{"formula": "amorphous indium tin zinc oxide (In:Sn:Zn = 3:1:2 in atomic ratio) with interstitial hydrogen", "case": "145-atom supercell, sample 2", "xc": "r2SCAN + transition-state theory", "remark": "a learned potential made the glass; the activation energy is too high, to judge by measurements on In-Ga-Zn oxides", "common logarithm of the defect's diffusion coefficient in cm² s⁻¹, charge state +1, 100 °C": -15.3, "common logarithm of the defect's diffusion coefficient in cm² s⁻¹, charge state +1, 200 °C": -12.5, "common logarithm of the defect's diffusion coefficient in cm² s⁻¹, charge state +1, 300 °C": -10.7, "common logarithm of the defect's diffusion coefficient in cm² s⁻¹, charge state +1, 400 °C": -9.5}